Computed values

Calculations on the etch step (*O)2Si(OH)2 + HF(g) → (*O)2SiF(OH) + H2O(g) (HF replacing OH) on amorphous SiO2 surface with 4.1 OH nm⁻² (one Si at the site coordinated before the step to O at 1.60, 1.63, 1.64 and 1.64 Å, 1.45 nm² simulation cell) with HSE06-D3(BJ)//r2SCAN+rVV10 (remark: not checked against measurements; one patch of a glass that a learned potential made; one site of one small amorphous model; the surface is metastable, as it has a lower form) yield an adsorption energy before reaction (negative if bound) of -0.74 eV.